DFT results

a free-standing (001) film of 2 cation layers cut from polar orthorhombic (Pca21) ZrO2, polar axis c, with 2 × (O replaced by 2 F) on each face per 27 Å² cell, faces named by its polarization as cut | r2SCAN+rVV10 (remark: not checked against measurements; the film left that phase as it relaxed, and what it became depends on the search) | mean d(M–F_2c) at the P⁻ surface 2.12 Å | Bader charge averaged over F atoms bound to 2 cations on the face with negative polarization charge -0.75 e | mean d(M–O_3c) at the P⁻ surface 2.08 Å | Bader charge averaged over O atoms bound to 3 cations on the face with negative polarization charge -1.29 e
a free-standing (110) film of 4 cation layers cut from tetragonal (P42/nmc) HfO2, indexed on a 3.6 × 3.6 × 5.2 Å cell, with 2 × (O replaced by 2 F) on each face per 26 Å² cell | r2SCAN+rVV10 (remark: not checked against measurements; the film left that phase as it relaxed, and what it became depends on the search) | mean bond distance from surface F to its 2 nearest-neighbor cations 2.10 Å | average Bader charge of surface F_2c -0.74 e | mean bond distance from surface O to its 3 nearest-neighbor cations 2.05 Å | average Bader charge of surface O_3c -1.28 e
substrate-free Hf₀.₅Zr₀.₅O₂ film with a thickness of 4 cation layers, cut parallel to the (011) plane of the polar Pca21 crystal, polar axis c, Hf and Zr in alternate planes, with 1 × (F⁻ added on the positive face and O replaced by F on the negative face) per 37 Å² cell | r2SCAN+rVV10 (remark: not checked against measurements) | mean d(M–F_2c) at the P⁻ surface 2.20 Å | Bader charge averaged over F atoms bound to 2 cations on the face with negative polarization charge -0.79 e | mean d(M–O_2c) at the P⁻ surface 2.01 Å | Bader charge averaged over O atoms bound to 2 cations on the face with negative polarization charge -1.26 e | mean d(M–O_3c) at the P⁻ surface 2.11 Å | Bader charge averaged over O atoms bound to 3 cations on the face with negative polarization charge -1.31 e